a V_O–H complex near the interface of Al2O3 with As-terminated GaAs(001) (1.8 Å into the amorphous Al2O3 from interface 1, the upper (001) face of GaAs terminated in arsenic, against Al2O3) was studied in TASK (remark: one site in one model; shallow levels aren't counted), where its thermodynamically stable charge state for all Fermi levels in the GaAs gap equals -1 e.